DFT results

GGA-PBE gives the (001) surface of CoFe (space group Imma) (12.1 Å film) a mean distance to the closest neighbouring atom of 2.429 Å, a geometric slab thickness excluding atomic radii of 10.13 Å and a minimum distance between any two atoms of 2.378 Å.